Crystal  Space group  Case  Method  Result  experimental value
Ni₉H  I4/mmm  transition: Curie  PBE linear response  Curie-Weiss temperature from linear response 524 K; magnon bandwidth from linear-response theory 702 meV  -
Li₂Mn₂AlP₃  Imm2  -  r2SCAN+rVV10  ρ 2.94 g/cm³; energy relative to competing phases 125 meV/atom; E_coh 3.69 eV per atom  -
LiAlSi₄O₁₀  P2  -  an optimally tuned hybrid (PBE-based)  theoretical E_g,dir − E_g,fund (OT hybrid functional) 0.19 eV; tuned amount of Fock exchange in the short range 40.4 %; spread Ω of the Wannier function used in the optimal tuning 0.81 Å²  -
KSrMo₂O₆  I-4m2  -  r2SCAN+U  ρ 5.47 g/cm³  -
K₂BaSnS₄  I-42m  -  r2SCAN+rVV10  formation enthalpy -1.36 eV per atom  -
LiMnSb  P4/nmm  -  r2SCAN+rVV10  site magnetic moment (max.) 4.21 μ_B; volume magnetization μ_0M 0.00 T; ferromagnetic stabilization energy relative to the lowest competing magnetic order -305 meV per magnetic atom  -
cubic Sr₂CrOsO₆  -  -  r2SCAN+U  ρ 7.15 g/cm³  -
VWC₂  R3m  -  DFT (r2SCAN)  mean atomic volume 9.7 Å³ per atom  -
NaMgGaH₆  P-31c  -  hybrid DFT (HSE06)  theoretical band gap 3.09 eV  -
Na2ZnAu2Te3  P63mc  -  DFT (r2SCAN)  formation enthalpy -0.56 eV per atom  -
Bi₂O₂Te (bismuth oxytelluride)  I4/mmm  -  r2SCAN+D4  ρ 9.54 g/cm³; energy relative to competing phases -20 meV/atom  -
CaLaFeO₄  Aem2  -  r2SCAN+U  mean atomic volume 13.1 Å³ per atom  -
BP₄S₃Br₃  P2₁/m  -  r2SCAN+D4  ρ 2.77 g/cm³; energy relative to competing phases 11 meV/atom  -
Rb2CoPdF6  Fm-3m  -  r2SCANh  formation enthalpy -2.49 eV per atom  -
monoclinic ruthenium tetraphosphide  -  start: r²SCAN  G0W0 from r2SCAN  minimum direct band gap E_g (G0W0 on r2SCAN) 1.38 eV; offset of the smallest direct gap above the band gap in G0W0 starting from r2SCAN 0.11 eV  band gap 0.38 eV (r, CdP4 type, powder, 300 to 500 K, thermal gap, twice the resistivity activation energy, resistivity vs temperature)
AgFeCl₆  P-1  -  r2SCAN+rVV10  ρ 3.31 g/cm³; energy relative to competing phases 51 meV/atom; E_coh 2.76 eV per atom  -